First-principles data

hybrid DFT (HSE06) gives SrGeSe2 [Pnma] (carriers: electrons) a smallest HSE06 direct gap between the first and second conduction bands near the band edge (up to 5 eV) of 0.06 eV. hybrid DFT (HSE06) gives AlGeTe3 [R-3] (carriers: electrons) a smallest HSE06 direct gap between the first and second conduction bands near the band edge (up to 5 eV) of 0.12 eV. hybrid DFT (HSE06) predicts that Ba2CaP2 [Cmcm] has a smallest HSE06 direct gap between the first and second conduction bands near the band edge (up to 5 eV) of 0.26 eV. hybrid DFT (HSE06) predicts that ordered Mg0.5Hg0.5Se [I-42d] has a smallest HSE06 direct gap between the first and second conduction bands near the band edge (up to 5 eV) of 2.12 eV. hybrid DFT (HSE06) predicts that Zn3TeSe2 [Cc] has a smallest HSE06 direct gap between the first and second conduction bands near the band edge (up to 5 eV) of 0.86 eV.